formula, symmetry, case, functional, result
Tl₄RuO₄, C2/m, -, r2SCAN meta-GGA, mean distance from the Tl site to its first shell of neighbours 2.903 Å
Rb₂SeI₆, Fm3̄m, -, DFT (PBEsol), volume 39.5 Å³ per atom
TaIr₂, Cmmm, -1.5% axial strain in the [100] direction, vdW-DF2, density of states within about 0.2 eV of the Fermi level 0.520 states/eV per atom
Rh4Pt6NiRu, P-1, -, PET-OMat-S (machine-learned potential), bulk modulus 241 GPa
V₂MoGe₆, C222, -, DFT (PBEsol), formation energy -0.25 eV per atom
AgAu₂PSe₄, I4̄2m, -, DFT-LDA, volume 24.2 Å³ per atom
PdAuAg₂Ga₆, P2, -, SCAN+rVV10, density of states within about 0.2 eV of the Fermi level 0.313 states/eV per atom
SrLa₂Al₂Ge₄, P1, Cm ordered phase, DFT (PBEsol), density of states within about 0.4 eV of the Fermi level 0.450 states/eV per atom
CuInGe2O6, R3, -, DFT-LDA, density of states within about 0.2 eV of the Fermi level 0.435 states/eV per atom
K₃Mg₂F₇, I4/mmm, -, HSE06 hybrid DFT, reflectance at 589 nm 2.551 %; refractive index at 589 nm 1.380; extinction coefficient at 589 nm 0.000; refractive index at 193 nm 1.432; extinction coefficient at 193 nm 0.000
VNi8, I4/mmm, -, PET-OMat-S (machine-learned potential), volume 10.9 Å³ per atom
MgMnCl₆, P312, -, evGW@r²SCAN, computed band gap 3.45 eV